Simulation summary

Compound	Symmetry	Case	Functional	Remark	Atomic volume [Å³ per atom]
monoclinic Pt2PbSrBa2O6	Cm	-	SevenNet-l3i5 (machine-learned potential)	-	17.2
monoclinic CoAuNa2O4	Cm	+0.75% (100) biaxial strain	r²SCAN+rVV10	-	13.6
tetragonal PtNi3Co2Sc6	I4mm	-	HISS	doubtful	16.8
tetragonal Y2La3Mg	P4/mmm	-	rev-vdW-DF2	-	33.9
rhombohedral Al5In2Sb7	R3m	-	r²SCAN0+SOC	-	30.4
Li2Ag2TiSe4	C222	-	r2SCAN	-	26.8
rhombohedral Zn4HgSSe4	R3m	+1% (10-10) biaxial strain	Stillinger-Weber (force field)	-	23.4
tetragonal GaLiNa2I4	I4/mmm	-	r2SCAN	-	32.9